Calculated properties

MnPtSb (F-43m) by GGA-PBE -> a 6.229 Å [measured: a = 6.201 Å (C1b, bulk)]
HfWO4 (hafnium tungsten oxide) (No. 7) by GGA-PBE -> a 5.062 Å, b 5.070 Å, unit-cell parameter c 5.331 Å, ρ 10.59 g/cm^3, mean distance to the closest neighbouring atom 2.059 Å, conventional unit-cell parameter β 102.2 degrees